Computed values

According to r²SCAN, MnNi3Zn4 (Immm) has a Mn 3d projected DOS at the Fermi level (states/eV per Mn atom) of 0.23, a Ni 3d projected DOS at the Fermi level (states/eV per Ni atom) of 0.34 and a Zn 3d projected DOS at the Fermi level (states/eV per Zn atom) of 0.009.
According to r²SCAN, Ba2In3MgPt2 (Cm) has a Ba 5d projected DOS at the Fermi level (states/eV per Ba atom) of 0.41, a Pt 5d projected DOS at the Fermi level (states/eV per Pt atom) of 0.18, an In 5s projected DOS at the Fermi level (states/eV per In atom) of 0.052 and an In 5p projected DOS at the Fermi level (states/eV per In atom) of 0.53.
According to r²SCAN, EuNi2 (Fd-3m) has a Eu 5d projected DOS at the Fermi level (states/eV per Eu atom) of 0.39, a Eu 4f projected DOS at the Fermi level (states/eV per Eu atom) of 1.01 and a Ni 3d projected DOS at the Fermi level (states/eV per Ni atom) of 0.92.
At the r²SCAN level, CoFeMnSi (F-43m) shows a Mn 3d projected DOS at the Fermi level (states/eV per Mn atom) of 1.14, a Fe 3d projected DOS at the Fermi level (states/eV per Fe atom) of 0.31, a Co 3d projected DOS at the Fermi level (states/eV per Co atom) of 0.71 and a Si 3p projected DOS at the Fermi level (states/eV per Si atom) of 0.21.
At the r²SCAN level, LuRu2Si2 (I4/mmm) shows a Lu 5d projected DOS at the Fermi level (states/eV per Lu atom) of 0.55, a Lu 4f projected DOS at the Fermi level (states/eV per Lu atom) of 0.002, a Ru 4d projected DOS at the Fermi level (states/eV per Ru atom) of 0.51 and a Si 3p projected DOS at the Fermi level (states/eV per Si atom) of 0.17.
At the r²SCAN level, NiS (P42/mnm) shows a Ni 3d projected DOS at the Fermi level (states/eV per Ni atom) of 0.79 and a S 3p projected DOS at the Fermi level (states/eV per S atom) of 0.46.
At the r²SCAN level, As4Ni2Pd2TiZr2 (Pm) shows a Zr 4d projected DOS at the Fermi level (states/eV per Zr atom) of 0.23, a Ti 3d projected DOS at the Fermi level (states/eV per Ti atom) of 0.42, a Ni 3d projected DOS at the Fermi level (states/eV per Ni atom) of 0.18, a Pd 4d projected DOS at the Fermi level (states/eV per Pd atom) of 0.079, an As 4s projected DOS at the Fermi level (states/eV per As atom) of 0.005 and an As 4p projected DOS at the Fermi level (states/eV per As atom) of 0.073.
According to r²SCAN, HfVB3 (Cmcm) has a Hf 5d projected DOS at the Fermi level (states/eV per Hf atom) of 0.18, a V 3d projected DOS at the Fermi level (states/eV per V atom) of 0.61 and a B 2p projected DOS at the Fermi level (states/eV per B atom) of 0.043.